With PBEsol, we obtain for ordered Cs₀.₅Rb₁.₅Te₀.₅Se₀.₅ (I2₁2₁2₁, orthorhombic) a B_0 of 13 GPa.
With PET-OMAD-S (machine-learned potential), we obtain for MgSbS₂Cl (C2/m, monoclinic) a B_0 of 36 GPa.
With rev-vdW-DF2, we obtain for GeSSe (Pmn21) a B_0 of 38 GPa.
Calculations on ordered Sc₀.₈Al₀.₂N (I4/m, tetragonal) with PET-OMAD-S (machine-learned potential) yield a B_0 of 209 GPa.
With PBEsol, we obtain for ordered Cd₀.₅Zn₀.₅S₀.₈₇₅Se₀.₁₂₅ (P3m1, trigonal) a B_0 of 66 GPa.
With PET-OMat-S (machine-learned potential), we obtain for Hf₂ZrRuN₄ (P4mm, tetragonal) a B_0 of 242 GPa.
With r2SCAN, we obtain for PtCoO2 (R-3m) a B_0 of 265 GPa.
Calculations on Na2YSbTe4 (P2/m) with PET-OMat-S (machine-learned potential) yield a B_0 of 28 GPa.
Calculations on AgCu₂Ga (P-6m2, hexagonal) with r2SCAN yield a B_0 of 121 GPa.
Calculations on Mg2Sc6O (Fm-3m) with PET-OMAD-S (machine-learned potential) yield a B_0 of 62 GPa.
Calculations on La2SnSe (R-3m) with PBEsol yield a B_0 of 59 GPa.
With PET-OMat-S (machine-learned potential), we obtain for Hf₃Al₅B (R32, rhombohedral) a B_0 of 117 GPa.